Calculated properties

compound & case & method & remark & TS energy referenced to the separated reactants, neutral dangling bond and gas-phase HCl [eV] \\
\hline
near-interface dangling-bond defect on a C atom bonded to three Si atoms, in SiO2 on the polar (0001)/(000-1) surfaces of 4H-SiC & 0.8 Å into the 4H-SiC from interface 2, the C face, (000-1), of 4H-SiC against SiO2, total charge 0, reaction: among the atoms of C• + HCl, a step that breaks Cl-H and forms Si-Cl and O-H & r2SCAN+rVV10 & one path at one site in one model; a more direct path may be much lower; not checked against measurements & 1.41 \\